Calculations on a sheet of AlNbAs2I2 with HSE06@PBE yield a calculated band-gap energy of 1.16 eV.
Calculations on SnSiO4 (space group F-43m) with B3LYP yield a calculated band-gap energy of 4.80 eV.
With B3LYP, we obtain for WMo3O12 (space group Pm) (+1.2% biaxial strain in the (001) plane) a calculated band-gap energy of 3.17 eV.
With r2SCAN meta-GGA, we obtain for Mn2PtNi (space group Pmmm) (+0.5% biaxial strain in the (001) plane) (remark: doubtful) a calculated band-gap energy of 0.00 eV.
With DFT (PBEsol), we obtain for HfSi3O8 (space group P3m1) (on the lattice of GeSi3O8) a calculated band-gap energy of 5.07 eV.
Calculations on ordered Cd0.25Hg0.75Te (space group #115) (+1.5% shear deformation between [100] and [001]) with DFT (PBEsol) yield a calculated band-gap energy of 0.00 eV.
With DFT (PBE), we obtain for ordered LiIn0.5Ga0.5 (space group #194) (at 2 GPa) a calculated band-gap energy of 0.00 eV.
With DFT-LDA, we obtain for ordered Ta0.6Nb0.4N (space group #38) a calculated band-gap energy of 0.00 eV.
Calculations on TiN ((001) biaxial strain, ε = -4.5%) with DFT (PBE) yield a calculated band-gap energy of 0.00 eV. As measured, unstrained TiN (rock-salt (B1), Fm-3m) has a band gap of 0 eV (a metal, no gap).
With WC, we obtain for KCu2TaSe4 (space group #40) ((010) biaxial strain, ε = +1%) a calculated band-gap energy of 1.77 eV.
Calculations on Y3Sc4GaN8 (space group Pmmm) with DFT (PBEsol) (remark: doubtful: the gap is so narrow that the bands may be crossed or inverted) yield a calculated band-gap energy of 0.08 eV.
Calculations on Cs2ZrCl3I3 (space group #160) with HSE06@PBE yield a calculated band-gap energy of 3.33 eV.
Calculations on SnGe2SeTe2 (space group #156) with HSE06@PBE yield a calculated band-gap energy of 0.51 eV.
With r²SCAN+rVV10, we obtain for Ge2BiSbSe5 (space group R3m) (remark: doubtful: the gap is so narrow that the bands may be crossed or inverted) a calculated band-gap energy of 0.12 eV.
With r2SCAN meta-GGA, we obtain for BaAlSi (space group #187) a calculated band-gap energy of 0.00 eV.
With GLLB-SC, we obtain for Sn5ZnSe6 (space group R3) a calculated band-gap energy of 0.51 eV.
With HSE06@PBE, we obtain for MgSeO4 (space group #63) a calculated band-gap energy of 4.91 eV.
Calculations on Lu2IrNi (space group Fm-3m) with DFT (PBE) yield a calculated band-gap energy of 0.00 eV.
With GW (G0W0 from PBE), we obtain for cubic CsSnBr3 (space group #221) a calculated band-gap energy of 1.39 eV.
Calculations on SrPbZr2O6 (space group #123) with HSEsol yield a calculated band-gap energy of 4.36 eV.
With GW (G0W0 from PBE), we obtain for CrSi2 (space group P6422) (+2.4% uniaxial strain along [0001], other dimensions held) a calculated band-gap energy of 0.50 eV. In the lab, unstrained CrSi2 (P6222) shows a band gap of 0.3 eV (approximate).
With HSE06@PBE, we obtain for NaLiSb2F12 (space group #166) a calculated band-gap energy of 7.18 eV.
With WC, we obtain for TaTiC2 (space group P4/mmm) a calculated band-gap energy of 0.00 eV.
Calculations on cubic perovskite SrTiO3 (at 4.5 GPa) with rVV10 yield a calculated band-gap energy of 1.87 eV. When SrTiO3 (Pm-3m) at ambient pressure is measured, the band gap is 3.2 eV (bulk).